Calculated properties

free-standing (101) slab of polar orthorhombic (Pca21) HfO<sub>2</sub> with 8 cation layers, polar along c, each face carrying 3 HF per 36 Å² surface cell by PBEsol on r2SCAN+rVV10 geometries (remark: not checked against measurements; includes the effect of the field from its faces' net charge; it may have no barrier to the lower form; only metastable) -> slab energy in excess of the bulk crystal and free HF at 0 K, divided by the total area of both surfaces -0.481 J/m^2, energy with respect to the bulk monoclinic (P21/c) phase and isolated HF at 0 K -76.5 meV per cation, ΔE per adsorbed HF with respect to the clean film (negative when adsorption is favored) -1.856 eV